Ti₃NbO₈ in No. 10, under biaxial strain of -0.5% in the (010) plane by PBEsol -> strain energy 0.902 meV/atom, average in-plane stress (tensile positive) -1.913 GPa
orthorhombic tridymite (SiO₂) in No. 20, uniaxial strain ∥ [100]: -0.75% by PBE -> strain energy 0.239 meV/atom, uniaxial stress (tension positive) -0.492 GPa
Ni₂BaPAs in No. 107, under biaxial strain of +0.5% in the (001) plane by PET-MAD-S 1.6 (machine-learned potential) -> strain energy 0.309 meV/atom, average in-plane stress (tensile positive) 0.520 GPa
Ti₂HfSiO₈ in No. 6, uniaxial strain ∥ [010]: +3% by MACE-MPA-0+D3(BJ) (machine-learned potential) -> strain energy 8.831 meV/atom, uniaxial stress (tension positive) 9.070 GPa
Ti₃ZrO₈ in No. 21, [100]–[010] shear strain: +1.2% by PET-OMat-S+D3(BJ) (machine-learned potential) -> strain energy 0.191 meV/atom, shear stress 0.391 GPa
LuRbSe₂ in No. 166, [11-20]–[1-100] shear strain: +6.75% by SevenNet-0 (machine-learned potential) -> strain energy 9.635 meV/atom, shear stress 1.526 GPa
MoW₂S₆, 2D form, uniaxial strain ε_yy = +2.4%, y in-plane and ⊥ shortest lattice vector by PET-MAD-S 1.6 (machine-learned potential) -> strain energy 6.851 meV/atom, uniaxial membrane stress (negative in compression) 3.056 N/m
Zr2Rh2BiSb in R3m, +1.5% uniaxial strain along [0001], other dimensions held by MACE-MPA-0 (machine-learned potential) -> strain energy 3.343 meV/atom, uniaxial stress (tension positive) 3.254 GPa